DFT (r2SCAN) gives orthorhombic KPbPO4 (Pnma) a Vzz at the K nucleus of 1.38 ×10²¹ V/m², a K quadrupolar asymmetry parameter ηQ of 0.54, an absolute value of eQV_zz/h at the potassium nucleus of 2.01 MHz, a highest K NQR frequency of 1.05 MHz, a Vzz at the Pb nucleus of -13.1 ×10²¹ V/m² and a Pb quadrupolar asymmetry parameter ηQ of 0.88.
r²SCAN shifted to the HSE06 gap predicts that monoclinic Nd5Tc2O12 (C2/m) has a refractive index n at 4° from [010] (λ = 589 nm) of 2.06, an index of refraction at 589 nm for light polarized 6° from the c-axis of 2.16 and a refractive index (589 nm, nearly ⊥ bc plane) of 2.36.
DFT (r2SCAN) predicts that orthorhombic Sc3BS6 (Cmc21) has a number of electrons in occupied 3d states per Sc atom of 1.6, a number of electrons in occupied 2p states per B atom of 2.3, a number of electrons in occupied 3p states per S atom of 4.7 and a mean energy of the filled sulfur 3p states measured from the valence band edge of -2.52 eV.
r²SCAN+rVV10 shifted to the HSE06 gap predicts that monoclinic RbLiMgSe2 (C2/m) has a n(0) of 2.01, a clamped-ion dielectric permittivity ε(∞) of 4.03, an index of refraction at 589 nm of 2.09, a long-wavelength birefringence of 0.007, a Δn(589 nm) of 0.008 and a V-number of 18.
hybrid DFT (HSE06) gives triclinic C14H28N4O18S2V2 (P-1) a calculated VBM–CBM gap of 4.0 eV.
r²SCAN+rVV10 gives monoclinic C20H22F4O6S2 (C2) a Vzz at the S nucleus of 7.31 ×10²¹ V/m², a S quadrupolar asymmetry parameter ηQ of 0.02, an absolute value of eQV_zz/h at the sulfur nucleus of 12.3 MHz and a highest S NQR frequency of 6.13 MHz.
hybrid DFT (HSE06) predicts that monoclinic K3PmCl6 (P21/c) (remark: 4f levels left out) has a calculated VBM–CBM gap of 6.7 eV.
r²SCAN+rVV10 predicts that Zr4SiTe5 (C2/m) has a free-carrier plasma energy without interband screening of 2.65 eV, a smallest eigenvalue of the unscreened plasma frequency tensor of 1.53 eV, a lowest-energy plasmon of 17.33 eV, a total solar absorptance of an opaque surface of 56 %, a VLT (10 nm film) of 37 % and a hyperbolic bandwidth of 0.07 eV.
DFT (r2SCAN) gives cubic BaSr12Ag6 (Im-3) a nearest-neighbour Ag–Ag distance of 2.77 Å, a Sr–Ag nearest-neighbor distance of 3.19 Å and a Ba–Sr nearest-neighbor distance of 4.23 Å.
DFT (r2SCAN) predicts that orthorhombic KMg(NH)(NH2) (Pnma) has a me* of 0.43 mₑ.
DFT (r2SCAN) gives hexagonal ZrPdZn (P-62m) a CIE L* of 80, a CIELAB a* of 0.00, a b* (CIELAB color) of 3 and a C* value in CIELAB color space of 3.
hybrid DFT (HSE06) gives K2SmMoO4(PO4) (Ibca) (remark: 4f levels left out) a calculated direct gap Eg^dir of 5.56 eV.